Computed values

Formula; Symmetry; Case; Theory; Remark; Concentration of defects at which the phonon thermal conductivity at room temperature falls by 10% [per cm³]; Concentration of defects at which the phonon thermal conductivity at room temperature falls by 50% [per cm³]
3C-silicon carbide; F-43m; Ru(C) center, neutral; HSE06 (partly with r²SCAN force constants) + T-matrix and Boltzmann transport; "the same calculation in r2SCAN missed its lab check; may not be converged in the phonon mesh; from a small supercell, whose images affect the defect strongly"; 3.4e+18; 5.1e+19